* gas-phase protolysis Ir(acac)(CO)2 + (CH3)3CNH2 → Ir((CH3)3CNH)(CO)2 + Hacac, Hacac: acetylacetone (enol), acac: acetylacetonate: ωB97X-D3(BJ) Ir-O distance (reacting bond in the first reactant) 2.04 Å, Ir-O Mayer bond order (reacting bond in the first reactant) 0.94, Hirshfeld charge on the Ir in the first reactant 0.09 e, H-N distance (reacting bond in the second reactant) 1.02 Å, H-N Mayer bond order (reacting bond in the second reactant) 0.99